DFT results

A neutral missing carbon atom (next to 3 Ge and 1 Si) in C3 Ge1 Si2 in P3m1 (24-atom cell, from the pure elements) was studied in LDA (remark: doubtful: it includes the strain energy of another functional's geometry), where its E_form equals 2.40 eV.

Within SevenNet-l3i5 (machine-learned potential), a neutral Br interstitial in SrHBr in P4/nmm (24-atom cell, from the pure elements) (remark: doubtful: a label or description may not fit the structure that was computed) is found to have an E_form of 0.01 eV.